With r2SCAN+rVV10, we obtain for rock-salt LuTe (space group Fm-3m) a bulk modulus of 75 GPa.